Simulation summary

V5P3 (#193) was studied in r²SCAN, where its lowest plasmon energy ħω_pl equals 21.62 eV and its width of the hyperbolic region equals 0.00 eV. Within r²SCAN, Sc2PtSi3 (#69) is found to have a lowest plasmon energy ħω_pl of 15.36 eV and a width of the hyperbolic region of 0.00 eV. Within r²SCAN, Pd5Te6 (C2/m) is found to have a lowest plasmon energy ħω_pl of 16.37 eV and a width of the hyperbolic region of 0.00 eV. PrNi2B2C (I4/mmm) was studied in r²SCAN, where its lowest plasmon energy ħω_pl equals 13.94 eV and its width of the hyperbolic region equals 0.18 eV. Within r²SCAN, Co7NiSi16 (#225) is found to have a lowest plasmon energy ħω_pl of 20.41 eV. Within r²SCAN, U2N2Se (#164) is found to have a lowest plasmon energy ħω_pl of 13.99 eV and a width of the hyperbolic region of 0.00 eV. Within r²SCAN, Ni3RhAl4 (#123) is found to have a lowest plasmon energy ħω_pl of 18.95 eV. Within r²SCAN, Co3RuAl4 (P4/mmm) is found to have a lowest plasmon energy ħω_pl of 20.78 eV and a plasmonic quality factor −ε_1/ε_2 at 633 nm of 0.02. Hf2GeN (#194) was studied in r²SCAN, where its lowest plasmon energy ħω_pl equals 17.19 eV. Within r²SCAN, Fe3CuAl4 (#123) is found to have a lowest plasmon energy ħω_pl of 18.65 eV. Within r²SCAN, Cu10Sn3 (P63/m) is found to have a lowest plasmon energy ħω_pl of 13.70 eV. Within r²SCAN, Co2GaAl (#123) is found to have a lowest plasmon energy ħω_pl of 19.06 eV. LaIrC (#131) was studied in r²SCAN, where its lowest plasmon energy ħω_pl equals 13.37 eV. Within r²SCAN, Ca4NiZn3 (#25) is found to have a lowest plasmon energy ħω_pl of 4.46 eV, a width of the transparent region above the plasmon frequency of 0.00 eV and a width of the hyperbolic region of 0.00 eV. Within r²SCAN, NaBa2Ag2 (#127) is found to have a lowest plasmon energy ħω_pl of 4.24 eV and a width of the transparent region above the plasmon frequency of 0.00 eV. LiAm2O3 (Immm) was studied in r²SCAN, where its lowest plasmon energy ħω_pl equals 12.31 eV and its width of the hyperbolic region equals 0.00 eV. BaPb3 (#166) was studied in r²SCAN, where its lowest plasmon energy ħω_pl equals 9.87 eV and its width of the hyperbolic region equals 0.00 eV. TiNiP (Pnma) was studied in r²SCAN, where its lowest plasmon energy ħω_pl equals 20.90 eV and its width of the hyperbolic region equals 0.00 eV. tetragonal Heusler Rh2MnSb was studied in r²SCAN, where its lowest plasmon energy ħω_pl equals 16.68 eV and its width of the hyperbolic region equals 0.00 eV. MgRh6P4 (#187) was studied in r²SCAN, where its lowest plasmon energy ħω_pl equals 20.78 eV and its width of the hyperbolic region equals 0.00 eV. Within r²SCAN, RuSi (#14) is found to have a lowest plasmon energy ħω_pl of 22.77 eV and a width of the hyperbolic region of 0.00 eV. Within r²SCAN, MgIrCuSn (#216) is found to have a lowest plasmon energy ħω_pl of 16.90 eV. ε-Cu15Si4 was studied in r²SCAN, where its lowest plasmon energy ħω_pl equals 17.16 eV. primitive tetragonal HoRh4B4 was studied in r²SCAN, where its lowest plasmon energy ħω_pl equals 17.88 eV. Within r²SCAN, Fe12As5 (#155) is found to have a lowest plasmon energy ħω_pl of 19.93 eV. Within r²SCAN, Ni2Si (#189) is found to have a lowest plasmon energy ħω_pl of 18.48 eV and a width of the hyperbolic region of 0.00 eV. Within r²SCAN, Ni2ZrSb (#194) is found to have a lowest plasmon energy ħω_pl of 15.42 eV and a width of the hyperbolic region of 0.02 eV. Within r²SCAN, Ni3P (#62) is found to have a lowest plasmon energy ħω_pl of 20.56 eV. Within r²SCAN, TlNi2S2 (#139) is found to have a lowest plasmon energy ħω_pl of 13.55 eV and a width of the hyperbolic region of 0.00 eV. Within r²SCAN, Fe2P-type Ni2P is found to have a lowest plasmon energy ħω_pl of 21.10 eV and a width of the hyperbolic region of 0.00 eV. Within r²SCAN, Rh7Sn (#225) is found to have a lowest plasmon energy ħω_pl of 20.13 eV. Bi2InTe4 (#166) was studied in r²SCAN+rVV10, where its lowest plasmon energy ħω_pl equals 14.54 eV and its width of the hyperbolic region equals 0.02 eV.